Simulation summary

| Crystal | Space group | Theory | Result |
|---|---|---|---|
| Pt2SbS6 | C2/m | r²SCAN+rVV10 | computed monolayer energy gap 0.00 eV |
| Zn3Si4O10(OH)2 | P-1 | hybrid DFT (HSE06) | computed monolayer energy gap 5.99 eV |
| monoclinic PSeS$_{3}$ | P2$_{1}$/c, no. 14 | hybrid DFT (HSE06) | computed monolayer energy gap 2.82 eV |
| InSe | C2/m | r²SCAN+rVV10 | computed monolayer energy gap 2.06 eV; computed smallest direct gap of the isolated layer 2.44 eV |